Computed values

Na$_{3}$Mn$_{2}$O$_{5}$ in P$\bar{1}$
functional: r2SCAN+U
density: 4.13 g/cm³
energy above competing phases: 45 meV/atom